Relaxed structures from a DFT study of the reaction NH2* + H* → NH3(g) (recombinative desorption) at two neighbouring top atoms (In-NH2 and In-H) on otherwise H-covered InN(0001)

They can include metastable forms and reference structures, such as a clean host or a free molecule. Learned potentials proposed many of the starting structures, and made any amorphous part.

A slab (B3F9H16In48N48), relaxed in r2SCAN+rVV10 with the first 45 atoms held:
124
Lattice="12.2549 0 0 -6.1275 10.6131 0 0 0 27.5" pbc="T T F"
F 3.507 1.156 6
F 9.5 2.459 6
F -0.753 3.46 6
F -2.62 4.693 6
F 3.373 5.997 6
F 5.375 6.998 6
F 3.507 8.231 6
F -2.754 9.535 6
F -0.753 10.536 6
B 4.085 0 6.457
B -2.042 3.538 6.457
B 4.085 7.075 6.457
H 10.213 0 6.987
H 1.021 1.769 6.987
H 7.149 1.769 6.987
H 4.085 3.538 6.987
H 1.021 5.307 6.987
H 7.149 5.307 6.987
H -2.043 7.075 6.987
H -5.106 8.844 6.987
H 1.021 8.844 6.987
N 4.085 0 7.997
N 10.213 0 7.997
N 1.021 1.769 7.997
N 7.149 1.769 7.997
N -2.042 3.538 7.997
N 4.085 3.538 7.997
N 1.021 5.307 7.997
N 7.149 5.307 7.997
N -2.043 7.075 7.997
N 4.085 7.075 7.997
N -5.106 8.844 7.997
N 1.021 8.844 7.997
In 2.042 0 8.685
In 8.17 0 8.685
In -1.021 1.769 8.685
In 5.106 1.769 8.685
In 2.042 3.538 8.685
In 8.17 3.538 8.685
In -1.021 5.307 8.685
In 5.106 5.307 8.685
In -4.085 7.075 8.685
In 2.042 7.075 8.685
In -1.021 8.844 8.685
In 5.106 8.844 8.685
N 2.044 3.537 10.84
N 8.169 3.538 10.848
N -1.026 5.313 10.847
N -4.082 7.075 10.826
N 2.039 7.082 10.848
N -1.017 8.837 10.847
N 5.107 8.848 10.848
N 2.042 10.611 10.826
N -1.02 1.767 10.854
N 5.11 1.775 10.856
N 5.108 5.303 10.858
N -4.092 10.611 10.852
In 1.02 1.766 11.549
In 7.159 1.765 11.541
In 1.016 5.314 11.529
In 7.157 5.31 11.541
In 7.148 8.835 11.541
In -2.041 10.607 11.539
In 4.079 10.611 11.542
In -2.043 3.542 11.554
In 4.086 3.537 11.557
In -2.047 7.078 11.551
In 4.081 7.08 11.55
In 1.02 8.851 11.55
N 1.021 1.767 13.726
N 7.172 1.755 13.696
N 4.082 3.535 13.746
N 1.011 5.319 13.684
N 7.17 5.317 13.698
N -2.056 7.081 13.705
N 7.152 8.82 13.695
N 1.023 8.861 13.705
N -2.039 10.6 13.733
N 4.068 10.606 13.697
N -2.044 3.544 13.753
N 4.078 7.085 13.751
In 11.221 1.738 14.376
In 5.144 1.755 14.355
In 8.137 3.536 14.4
In 2.012 3.564 14.376
In -1.013 5.343 14.398
In 5.144 5.311 14.356
In 2.002 7.085 14.393
In -1.004 8.813 14.409
In 5.127 8.879 14.395
In -4.102 10.583 14.369
In -4.079 7.075 14.462
In 2.046 10.608 14.461
N 11.229 1.731 16.593
N 5.166 1.763 16.578
N 8.14 3.539 16.579
N 2.009 3.586 16.583
N 5.147 5.303 16.582
N -1.004 5.354 16.578
N 1.991 7.087 16.573
N 8.169 7.064 16.594
N -1 8.813 16.585
N 5.122 8.872 16.573
N -4.115 10.568 16.58
N 2.051 10.611 16.592
In -2.037 3.559 16.927
In 4.062 7.092 16.91
In 4.081 3.524 17
In -2.039 10.597 16.986
In 1.037 1.765 17.138
In 7.208 1.749 17.427
In 0.999 5.348 17.435
In 7.19 5.319 17.43
In -2.068 7.087 17.421
In 7.139 8.788 17.425
In 1.027 8.875 17.422
In 4.057 10.587 17.429
H 7.137 1.805 19.161
H 1.042 5.331 19.169
H 7.095 5.263 19.162
H -2.027 7.068 19.156
H 1.028 8.824 19.156
H 7.112 8.844 19.159
H 4.123 10.599 19.163
